{"formula": "clean Pt(111)", "case": "reaction [C2H3O2]* + Ru(tmm)(CO)3 → [C2H3O2]Ru(tmm)(CO)2* + CO (Ru(tmm)(CO)3 = tricarbonyl(trimethylenemethane)ruthenium) at a full inhibitor layer of acetic acid (bound by AcOH → C2H3O2* + ½ H2; 7.2 per nm²), less one molecule per cell,, 1.67 nm² of surface per supercell", "xc": "r2SCAN+rVV10", "remark": "an unconfirmed saddle", "reacting Ru-O distance at the transition state [angstrom]": 2.71, "reacting Ru-C distance at the transition state [angstrom]": 2.70}
{"formula": "clean Ru(0001)", "case": "reaction RuO4 → RuO3* + O* at a full inhibitor layer of (dimethylamino)dimethyl(octyl)silane (bound by SiMe2(nOct)(NMe2) → SiC12H28N* + ½ H2; 1.9 per nm²), less one molecule per cell,, 1.57 nm² of surface per supercell", "xc": "r2SCAN+rVV10", "remark": "the reference layer relaxed to a lower form", "TS Ru···O distance, shorter reacting contact [angstrom]": 2.32, "longer of the two reacting Ru-O distances at the TS [angstrom]": 3.02}